Computed values

Compound  System  Method  Remark  Result
gaseous SbFBr2  name: dibromofluoroantimony  CCSD(T)//ωB97X-D3(BJ)  not checked against measurements  IP_vert 10.37 eV; adiabatic IP 10.16 eV; vertical electron affinity (VEA) 0.48 eV; EA_ad 1.85 eV; anion vertical detachment energy 3.54 eV
gaseous PtMe3  name: trimethylplatinum  PBE0-D3(BJ)//ωB97X-D3(BJ)  not checked against measurements  IP_vert 7.47 eV; adiabatic IP 6.51 eV; vertical electron affinity (VEA) 0.95 eV; EA_ad 1.85 eV; anion vertical detachment energy 2.51 eV
gaseous MgCl(NEt2)  name: chloro(diethylamido)magnesium  r2SCAN-D4//ωB97X-D3(BJ)  not checked against measurements  IP_vert 7.46 eV; adiabatic IP 7.21 eV; EA_ad 0.67 eV; anion vertical detachment energy 1.62 eV
gaseous MgCl(NCO)  name: chloro(isocyanato)magnesium  r2SCAN-D4//ωB97X-D3(BJ)  not checked against measurements  IP_vert 10.23 eV; adiabatic IP 10.20 eV; vertical electron affinity (VEA) 0.57 eV; EA_ad 1.25 eV; anion vertical detachment energy 2.04 eV
gaseous AsBr3  name: arsenic tribromide  CCSD(T)//ωB97X-D3(BJ)  -  IP_vert 10.06 eV
gaseous TaMe2  name: dimethyltantalum  B2GP-PLYP-D3(BJ)//ωB97X-D3(BJ)  not checked against measurements; spin-contaminated  IP_vert 6.67 eV; adiabatic IP 6.52 eV; vertical electron affinity (VEA) 0.31 eV
gaseous CFBrI2  name: bromofluorodiiodomethane  r2SCAN-D4//ωB97X-D3(BJ)  this method's mean absolute error is over its lab check's limit  IP_vert 9.04 eV
gaseous CFCl  name: chlorofluoromethylene  B2GP-PLYP-D3(BJ)//ωB97X-D3(BJ)  -  IP_vert 10.85 eV; adiabatic IP 9.98 eV; EA_ad 1.10 eV
gaseous TaMeCl4  name: tetrachloro(methyl)tantalum  ωB97M-V//ωB97X-D3(BJ)  not checked against measurements  IP_vert 10.95 eV; adiabatic IP 9.13 eV; vertical electron affinity (VEA) 2.03 eV; EA_ad 2.33 eV; anion vertical detachment energy 2.61 eV
gaseous HfCl(OMe)2  name: chlorodimethoxohafnium  PBE0-D3(BJ)//ωB97X-D3(BJ)  not checked against measurements  IP_vert 6.81 eV; adiabatic IP 6.51 eV; vertical electron affinity (VEA) 0.49 eV; EA_ad 0.54 eV; anion vertical detachment energy 0.60 eV
gaseous AuCl(CO)  name: carbonylchlorogold  r2SCAN-D4//ωB97X-D3(BJ)  not checked against measurements  IP_vert 10.43 eV; adiabatic IP 10.45 eV; vertical electron affinity (VEA) 0.58 eV; EA_ad 0.93 eV; anion vertical detachment energy 1.98 eV
gaseous V(SiH3)Cl3  name: trichloro(silyl)vanadium  B2GP-PLYP-D3(BJ)//ωB97X-D3(BJ)  not checked against measurements; spin-contaminated  IP_vert 8.31 eV; IE_ad (rearranged cation structure) 7.41 eV; vertical electron affinity (VEA) 3.01 eV; EA_ad 3.63 eV; anion vertical detachment energy 4.20 eV